Calculated properties

With DFT (r2SCAN), we obtain for a Zn atom (bonded to 4 O; 3.64 Å from the defect) at an O vacancy holding one H (charge +1; as H on metal; the missing O was bonded to 1 Ga and 2 Zn; nearest metals Ga at 1.7 Å, Zn at 1.8 Å, Zn at 2.4 Å, Zn at 3.3 Å and Zn at 3.4 Å) in low-density a-InGaZnO4 model with ρ = 5.53 g·cm⁻³ (remark: such values missed their lab check; a learned potential made the glass) a quadrupole coupling C_Q of ⁶⁷Zn of 24.2 MHz and a field-gradient asymmetry η of 0.76.